Computed values

[rev-vdW-DF2] surface reaction Ir(CH2CHCH2)(CO)3(ads) → Ir(CO)3(ads) + CH2CHCH2(ads) on NH-covered Ir(211) (7.7 NH per nm²), 1.82 nm² of surface per periodic cell (remark: the barrier may be far too high, as the path may not begin at the reactant's lowest pose): r(Ir···C) of the scissile bond in the transition structure = 2.53 Å, magnitude of the imaginary frequency at the transition state in the rigid-slab approximation = 105 cm-1, Q_ads^TS (Bader, net) = -0.79 e, zero-point energy contribution to the forward activation barrier = -0.04 eV